First-principles data

At the r2SCAN+SOC level, La₂Y₃(101̄1) surface (R3̄m) (slab thickness = 9.3 Å) shows a DOS within ~0.2 eV of E_F of 1.678 states/eV per atom.

According to DFT (r2SCAN), CuZnOS(112̄0) surface (P3m1) (slab thickness = 8.3 Å) has a DOS within ~0.2 eV of E_F of 0.523 states/eV per atom.

At the r2SCAN+rVV10 level, the (101) surface of Cr2CoB2 (P4/mbm) (6.5 Å film) shows a DOS within ~0.2 eV of E_F of 0.573 states/eV per atom, a spin polarisation in the vicinity of the Fermi level of 39.68 % and a maximum spin magnetic moment on a single atom of 3.109 Bohr magnetons.

At the DFT (PBEsol) level, Hf₃Si(111) surface (Pm3̄m) (slab thickness = 4.9 Å) shows a DOS within ~0.2 eV of E_F of 1.531 states/eV per atom.

At the DFT (PBEsol) level, Sr3Ca4Zn (P4/mmm) shows a DOS within ~0.2 eV of E_F of 1.147 states/eV per atom, a Voigt–Reuss–Hill shear modulus of 9.32 GPa, an E_Hill of 23.77 GPa, an elastic constant C11 of 34.23 GPa, an elastic constant C12 of 5.95 GPa and an elastic constant C13 of 13.44 GPa.

At the r2SCAN+SOC level, the (11-20) surface of TaVMoC2 (R3m) (6.0 Å film) shows a DOS within ~0.2 eV of E_F of 0.654 states/eV per atom.

At the DFT (PBEsol) level, Ni₂CuAl (I4/mmm) shows a DOS within ~0.2 eV of E_F of 0.329 states/eV per atom, a Fermi-surface average of v_F of 6.687 10⁵ m/s, a Voigt–Reuss–Hill shear modulus of 79.57 GPa, an E_Hill of 209.2 GPa, an elastic constant C11 of 274.4 GPa and an elastic constant C12 of 120.5 GPa.

At the rVV10 level, a sheet of TaPt2S3Se3 (Cm) (2 layers) shows a DOS within ~0.2 eV of E_F of 0.526 states/eV per atom.

According to DFT (r2SCAN), Sc₂ZnAl₂(100) surface (P4/mbm) (slab thickness = 9.8 Å) has a DOS within ~0.2 eV of E_F of 0.814 states/eV per atom.

According to DFT (r2SCAN), MnCoGa (I4mm) has a DOS within ~0.2 eV of E_F of 0.177 states/eV per atom, a Fermi-surface average of v_F of 9.340 10⁵ m/s, a spin polarisation in the vicinity of the Fermi level of 91.12 % and a maximum spin magnetic moment on a single atom of 3.624 Bohr magnetons.

According to hybrid DFT (HSE06), Ta₄W₃ (Cm) has a DOS within ~0.2 eV of E_F of 0.626 states/eV per atom.

At the DFT (PBEsol) level, YMn₂PN (Cmcm) (remark: doubtful: it relaxed to a cell whose proportions differ from the given one's by over 8%) shows a DOS within ~0.2 eV of E_F of 0.745 states/eV per atom, a spin polarisation in the vicinity of the Fermi level of -27.07 %, a Voigt–Reuss–Hill shear modulus of 95.95 GPa, an E_Hill of 250.0 GPa, a maximum spin magnetic moment on a single atom of 0.500 Bohr magnetons and a ν_H of 0.303.